* amorphous Ta2O5 with 4.7×10¹⁴ OH/cm², reaction OH* + BuSH → SBu* + H2O (BuSH = butanethiol), 1.27 nm² supercell: r²SCAN+rVV10 (remark: one patch of a glass that a learned potential made; the slab has a lower form) qB(reacting Ta, TS) from Bader charge analysis 2.92 e, qB(reacting O, TS) from Bader charge analysis -1.22 e, qB(reacting S, TS) from Bader charge analysis -0.46 e, qB(reacting H, TS) from Bader charge analysis 0.44 e